At the PET-MAD-S 1.6 (machine-learned potential) level, In4B2As3Sb3 (space group P3m1) shows an elastic constant C44 of 22.51 GPa, a Poisson's ratio (Hill average) of 0.344, a Vickers hardness (empirical estimate) of 2.790 GPa, a longitudinal speed of sound in a polycrystal of 3.711 km/s, a transverse speed of sound in a polycrystal of 1.809 km/s and an elastic Debye temperature of 203.6 K.